formula & space group & method & remark & top optical phonon [cm⁻¹] \\
\hline
Co$_3$Fe$_2$Mn & P4/mmm, no. 123 & MEAM (force field) & without LO-TO splitting & 288 \\
O$_6$PbRe$_2$ & P$\bar{3}$1m, no. 162 & SevenNet-l3i5 (machine-learned potential) & without LO-TO splitting & 554 \\